Computed values

The 193Ir Mössbauer effect in V₁₂IrGe₃ (Pmmm, #47) was studied in r2SCAN, where its Ir quadrupole splitting equals 0.58 mm/s, its electric field gradient Vzz at Ir equals 3.27 ×10²¹ V/m² and its η of the EFG at Ir equals 1.